Computed values

Formula & Space group & System & Method & Remark & Result \\
\hline
Rh_5 on β-Si3N4(10-10) (4.5 NH2 nm⁻² and 4.5 NH nm⁻²) & - & unreacted on the surface & PBEsol & the same calculation in r2SCAN+rVV10 missed its lab check; may include a change of the surface itself; an atom lies within the surface & energy of the heaped or upright form less the flat-lying form -1.71 eV \\
Ga3AlP4 & P-43m, #215 & Mn_Ga, ordered structure, atoms exchanged with the bulk elements & HSE06 & a hybrid suits this metal reservoir poorly; not checked against measurements & formation energy with Fermi level in mid gap 0.03 eV; most stable charge with Fermi level in mid gap -1 e; formation energy with Fermi level at valence band top (charge +1) 0.75 eV; formation energy with Fermi level at valence band top (charge 0) 0.76 eV; formation energy with Fermi level at valence band top (charge -1) 1.17 eV \\
aqueous cleavage of the Si-O bond of Si(C(CH3)3)(CH3)2-OSiH3 (a cluster model of a silylated oxide or low-k film) by water (helped by H3PO4) & - & explicit solvation by 3 extra waters, 1 molar etchant, direct channel, not via an adduct & ωB97M-V/SMD//B3LYP-D4 & this method missed its lab check & Gibbs energy of the reactant complex relative to the separated reactants (25 °C) 23.9 kJ/mol; Gibbs energy of the transition state relative to the separated reactants (Si-O forms, Si-O breaks and 2 H transfers, 25 °C) 119.2 kJ/mol; Gibbs energy of the product complex relative to the separated reactants (25 °C) 35.9 kJ/mol \\
bilayer of HfSSe (Se-Hf-S from the bottom) on HfSSe (S-Hf-Se from the bottom) in AbC CbA stacking & - & stacking written from the bottom layer up, anion sites capitalized & HSE06-D3(BJ) on r2SCAN+rVV10 geometries & not checked against measurements; sensitive to the layer spacing, which this method didn't relax & energy relative to AbC AcB stacking 113.11 meV per unit cell \\
AuAl2 & Fm-3m, #225 & rhodium diffusion via vacancies, Al-substitutional, in a pair with V_Al, rich limits at Δμi = 0 or zero vacancy formation energy, whichever is reached first, without other compounds & RPBE on r2SCAN geometries & the same calculation in r2SCAN missed its lab check; diffusion in real samples may be far faster & activation energy of diffusion with equilibrium vacancies (Au-rich) 1.51 eV; activation energy of diffusion with equilibrium vacancies (Al-rich) 2.14 eV \\
Ga-Zn-O in the amorphous phase (Ga:Zn at. ratio 2:1) & - & O atom (bonded to 1 Ga and 3 Zn at 1.92 to 2.12 Å), non-defective cell, melt-quench realization 5 & HSE06 on r2SCAN geometries & such values missed their lab check; a learned potential made the glass & quadrupole coupling C_Q of ¹⁷O -1.40 MHz \\
In-Ga-Zn oxide (amorphous, 1:1:2 metal atomic ratio) & - & interstitial H (charge 0; as H on metal; nearest metals Zn at 1.7 Å, Zn at 2.0 Å, Ga at 2.6 Å, Ga at 3.3 Å and In at 3.3 Å) & HSE06 & not checked against measurements; a learned potential made the glass; the structure isn't a minimum in HSE06 & energy relative to the mean of the two neighbouring charge states (positive if this form is never stable, counting only the hydride at -1) 2.50 eV \\
α-Al2O3 & R-3c, #167 & Ta_i, charge +1, spin 1, about S6 symmetry, nucleus: Ta with 6 O at 2.15 Å and 2 Al at 2.30 Å, part of the defect and with the most spin & HSE06 & transition-metal guests' couplings missed their lab check; much of the isotropic part may be the PAW potential's error; the PAW potential made test molecules' isotropic parts too large; the orbital term is left out, and may be large; the isotropic part lacks core polarization; in a test radical the isotropic part was over 25% off the all-electron value & principal ¹⁸¹Ta hyperfine value (smallest in size) -495 MHz; principal ¹⁸¹Ta hyperfine value (middle in size) -495 MHz; principal ¹⁸¹Ta hyperfine value (largest in size) -543 MHz \\
elementary step Ni(CH3)Cl* + H* → NiCl* + CH4* on Ni(111) & - & - & harmonic transition-state theory on optB88-vdW//rev-vdW-DF2 & the same calculation in rev-vdW-DF2 missed its lab check on barriers; the saddle is only one stage's, and another may be higher; DFT didn't follow the whole path & log10 of the forward rate constant in s⁻¹ (200 °C, per site at unit coverages) 7.5; log10 of the forward rate constant in s⁻¹ (300 °C, per site at unit coverages) 8.6; log10 of the forward rate constant in s⁻¹ (400 °C, per site at unit coverages) 9.4; log10 of the backward rate constant in s⁻¹ (300 °C, per site at unit coverages) 8.2 \\
aqueous [Hf(C4H4O5)(H2O)5]²⁺ & - & dodecahedral, singlet, ligand bound by 1 alcohol O and 2 carboxyl O, protonated at carboxyl O; ligand, in any protonation state: L-malate & B3LYP-D4/C-PCM with no outer waters & - & bond length from Hf to the ligand's alcohol O 2.012 Å; shortest bond length from Hf to the ligand's carboxyl O 2.160 Å; longest bond length from Hf to the ligand's carboxyl O 2.296 Å; shortest bond length from Hf to water 2.234 Å; longest bond length from Hf to water 2.343 Å \\
amorphous HfO2 bearing 6.7 OH groups per square nanometer & - & C atom (in a molecule with no bond to the surface; bonded to 3 H and S) of intact adsorbed MeSO3H, adsorption density 0.84 nm⁻² & PBEsol ΔSCF on r2SCAN+rVV10 geometries & not checked against measurements; one small patch, and a learned potential made the glass; at best metastable, as a reacted form is lower & core-level C 1s binding-energy shift (relative to C bonded to 3 H and S in gaseous MeSO3H) -1.89 eV \\
hydroxylated monoclinic ZrO2(-111), with 4.5 bridging OH per nm² & - & F atom (bonded to B, and to Zr of the surface; accepting an H bond from O; one of 2 alike) of intact adsorbed BF3, coverage 0.75 per nm² & HSE06 ΔSCF on r2SCAN+rVV10 geometries & its lab check passed, but had no case like this; a bond of the surface opens & core-level F 1s binding energy (from the vacuum level of the adsorbate-free surface, calibrated to one measured line) 691.08 eV \\
one Ir interstitial in carbon-doped oxide (SiCOH) with a methyl-to-Si ratio of 1/3 & - & total charge +1, sample mean over the set of cells & r2SCAN+rVV10 on r2SCAN geometries & not checked against measurements; the glass is a bond-switching model; a saddle is unconfirmed; a lower path may be missing; an electronic state is unsure & barrier to migrate 10 Å from its lowest site 4.25 eV \\
gaseous Hf(NMe2)(OH) & - & name: (dimethylamido)(hydroxo)hafnium & binary-encounter-Bethe (BEB) theory on G0W0 levels//ωB97X-D3(BJ) & not checked against measurements & total electron-impact ionization cross section at 50 eV 16.3 Å²; total electron-impact ionization cross section at 70 eV 16.7 Å²; total electron-impact ionization cross section at 100 eV 16.0 Å²; total electron-impact ionization cross section at 200 eV 12.5 Å²; total electron-impact ionization cross section at 500 eV 7.32 Å²; total electron-impact ionization cross section at 1000 eV 4.43 Å² \\
In-Zn-O in the amorphous phase (In:Zn at. ratio 1:2) & - & 13 O atoms (those within 4 Å of the defect) at an O vacancy (charge +2; the missing O was bonded to 2 In and 2 Zn; nearest metals Zn at 2.1 Å, Zn at 2.3 Å, In at 2.4 Å, In at 2.4 Å and Zn at 2.8 Å) & r2SCAN & not checked against measurements; a learned potential made the glass; includes a lasting rearrangement of the glass; without the cell's charged background, about 0.2 eV higher per unit of positive charge & mean initial-state O 1s binding-energy shift (relative to the same atoms without the defect) 0.07 eV \\
a 6-layer stack of MoS2 in AbA CaC BcB CaC AbA BcB stacking & - & sites lettered from the bottom, anions in capitals & rev-vdW-DF2 & not checked against measurements & valence band maximum relative to the vacuum above -5.618 eV; conduction band minimum relative to the vacuum above -4.722 eV \\
Sn adatom on Rh(111) & - & - & transition-state theory on RPBE with PBEsol's prefactor & the same calculation in r2SCAN+rVV10 missed its lab check on barriers; only a scale, as the barrier is under 3 kT & rate per path of hopping in the easiest direction (250 °C) 1.3e+11 s⁻¹; rate per path of hopping in the easiest direction (400 °C) 2.3e+11 s⁻¹ \\
otherwise clean Si(111)-2×2 with adatoms & - & band of the Ge-H stretch of GeH bonded to three Si (one mode per cell) at the reacting site before the step Cl* + H* → HCl(g) (at an adatom and the nearest rest atom (Si-Cl and Ge-H)), 1.5 nm² surface cell & r2SCAN+rVV10 & not checked against measurements & infrared intensity (per cell, field normal to the surface) 11 km/mol \\
the reaction AlH(CH3)2* → AlH(CH3)* + CH3* on Al-terminated RuAl(100) precovered with 6.5 CH3 per nm² & - & 1.07 nm² cell & RPBE//rev-vdW-DF2 & the layer rearranges into a higher form than its reference, and a lower one may exist; the reactant is unbound in this method, so this means little & activation barrier from the adsorbed reactant 1.06 eV \\
solution-phase oxidation by ClO⁻ of the Ge–Si linkage in Ge(OH)3–SiH3 (a cluster mimicking SiGe, with water as solvent) & - & with 3 extra water molecules treated explicitly, 1 mol L⁻¹ etchant, oxidation via a multistep mechanism & r2SCAN-D4/SMD//B3LYP-D4 & this method missed its lab check; only the oxidant's O transfer was searched, and its Cl transfer may be much faster; ωB97M-V's barriers for Ge and SiGe are far above those from measured etch rates & Gibbs energy barrier at 25 °C (largest rise from the reactants or any minimum reached first) 28.3 kJ/mol; log10 of the Eyring rate per bond in s⁻¹ (25 °C, 1 mol/L of etchant) 7.8 \\
Sn at the Rh(111)/TaN(0001) coincidence interface with Ta-terminated WC-type TaN & - & A = 1.00 nm² per solute, coincidence lattice of 16:13 surface meshes, azimuthal rotation 13.9°, TaN strained by 1.5% and 1.5% & r2SCAN & this method missed its lab check; an idealized interface, with no sites tried inside the TaN; the host has moments that may be an artifact; the conductor would break within itself first & Rice-Wang change in the work of separation per solute atom (negative if embrittling) (solute on the Rh fracture surface) -1.20 eV; change in the work of separation per area (solute on the Rh fracture surface) -0.19 J/m² \\
Al diffusion along the Σ9 (221)[1-10] symmetric tilt grain boundary in fcc Ir & - & - & RPBE & the same calculation in r2SCAN missed its lab check & segregation energy from its most stable site in bulk Ir (negative if bound) -0.13 eV \\
dissociation CH3CH2I* → CH2CH2I* + H* on the Mo(110) surface precovered with 1.1 toluene molecules per nm² & - & supercell area of 1.75 nm² & harmonic transition-state theory on RPBE//rev-vdW-DF2 & the path may rise further; any barrier to entering the layer is left out; only an estimate, as no saddle converged; further bonds break past the saddle & log10 of the reaction probability per collision from the gas (300 °C, if the layer doesn't block it) -3.5 \\
the aqueous equilibrium [Sb(OH)6]⁻ + C2H4O2 ⇌ [Sb(C2H3O2)(OH)5]⁻ + H2O & - & ligand, in any protonation state: acetate & PBE0-D3(BJ)/SMD//B3LYP-D4 with 12 explicit outer waters & not checked against measurements, and ωB97M-V/SMD's mean absolute error on binding constants is 2.5 log units & log10 of the equilibrium constant at 25 °C 1.8 \\
gaseous Ru(CO)4(OH2) & - & name: aquatetracarbonylruthenium & binary-encounter-Bethe (BEB) theory on G0W0 levels//ωB97X-D3(BJ) & not checked against measurements & total electron-impact ionization cross section at 50 eV 18.9 Å²; total electron-impact ionization cross section at 70 eV 20.7 Å²; total electron-impact ionization cross section at 100 eV 20.9 Å²; total electron-impact ionization cross section at 200 eV 17.6 Å²; total electron-impact ionization cross section at 500 eV 10.9 Å²; total electron-impact ionization cross section at 1000 eV 6.73 Å² \\
(100) surface of β-ZrF4 with one ZrF4 unit added & - & reaction Zr(OiPr)2* + 2 F* → ZrF2(OiPr)2(g) at the added Zr atom (originally bonded to 6 F), 1.54 nm² supercell & r2SCAN+rVV10 & not checked against measurements; a state may be metastable & desorption energy of the etch product 2.80 eV \\
bare rutile TiO2(110) & - & N atom (in C6H18HfN3; bonded to 2 C and Hf) of reacted Hf(NMe2)4 (split into C6H18HfN3 (on O and Ti) and C2H6N (on Ti)), coverage 0.87 per nm² & HSE06 ΔSCF on r2SCAN+rVV10 geometries & its lab check passed, but had no case like this; other products may be lower & core-level N 1s binding energy (from the vacuum level of the adsorbate-free surface, calibrated to one measured line) 403.85 eV \\
Si(111) with hydrogen termination & - & reaction Cl(g) + H* → HCl(g) (abstraction by a radical) at a surface Si atom, cell area 1.15 nm² & r2SCAN+rVV10 & its k-points omit Γ, so the gap may be too wide; other bonds change too & computed gap of the thin slab with its surface states (after the step, with any gaseous product gone) 1.05 eV \\
In-Ga-Zn oxide (amorphous, 4:1:1 metal atomic ratio) & - & O atom (bonded to 1 In, 1 Ga and 2 Zn; 2.77 Å from the defect) at an O vacancy with one H 2.6 Å away (charge -1; as H on metal; the missing O was bonded to 3 In and 1 Zn; the metals nearest to the vacant site are Ga at 1.7 Å, In at 1.7 Å, In at 2.5 Å, In at 2.9 Å and Zn at 3.2 Å) & r2SCAN & such values missed their lab check; a learned potential made the glass; metals trap two of the electrons, and in HSE06 such forms are almost never as stable as charge +1 & quadrupole coupling C_Q of ¹⁷O -2.37 MHz; field-gradient asymmetry η 0.50 \\
the reactant complex of the gas-phase ligand exchange Al(CH3CH(CH3)O)(CH3)2 + In(CH3)3 → Al(CH3)3 + In(CH3CH(CH3)O)(CH3)2 & - & singlet & ωB97X-D3(BJ) & - & entropy at 298 K and 1 bar relative to the separated reactants -219.7 J/(mol K); Al-In distance (additional bond between the two reactants) 2.71 Å; Al-In Mayer bond order (additional bond between the two reactants) 0.18; C-In distance (additional bond between the two reactants) 2.40 Å; C-In Mayer bond order (additional bond between the two reactants) 0.42; total Hirshfeld charge on the first reactant's atoms -0.12 e \\
am-Ga2O3 & - & O atom (bonded to 3 Ga; 2.58 Å from the defect) at an O vacancy holding two H (charge 0; as two H on metals; the missing O was bonded to 3 Ga; nearest metals Ga at 1.6 Å, Ga at 2.0 Å, Ga at 2.1 Å, Ga at 3.0 Å and Ga at 3.6 Å) & LAK on r2SCAN geometries & such values missed their lab check; a learned potential made the glass & quadrupole coupling C_Q of ¹⁷O 4.91 MHz \\
the gas-phase ligand exchange CrO2Cl2 + Al(N(CH3)2)3 → CrO2(N(CH3)2)Cl + Al(N(CH3)2)2Cl & - & - & r2SCAN-D4//ωB97X-D3(BJ) & not checked against measurements & reaction enthalpy at 298 K -109.5 kJ/mol \\